First-principles data

Ti4Si3Ge [Fmmm]; vdW-DF-cx; density of states within about 0.4 eV of the Fermi level 0.610 states/eV per atom
rhombohedral SnSb2Te4 [R-3m, rhombohedral], two-dimensional crystal, layer number N = 1; LAK; ionization potential 4.75 eV
monoclinic SiO2 [P21, monoclinic], (100) surface plane, slab thickness = 13.1 Å; PBE0@PBE; electron affinity 4.06 eV [experimental value: SiO2 (phase not stated): electron affinity 0.9 eV]
GeSi5N8 [R-3m], neutral N interstitial, 28-atom cell, from the pure elements; PET-OMat-S (machine-learned potential); defect formation energy 5.20 eV
LuSi2 [P6/mmm]; PBE+D3; density of states within about 0.4 eV of the Fermi level 0.475 states/eV per atom
tetragonal HfZr2Ti2N5 [I4/mmm, tetragonal], chlorine atom occupying a nitrogen lattice site (next to 1 Ti and 5 Zr), with 20% chlorine; GGA-PBE; lattice constant a 3.122 Å; lattice constant c 26.89 Å; mean distance from the doped site to its 6 nearest neighbours 2.899 Å; change in volume per atom 17.34 %
hexagonal NiSe [P63/mmc, hexagonal], (10-10) surface plane, slab thickness = 6.3 Å; GGA-PBEsol; work function 4.99 eV
orthorhombic TiTaAl6 [Cmmm, orthorhombic]; DFT-LDA; density of states within about 0.4 eV of the Fermi level 0.318 states/eV per atom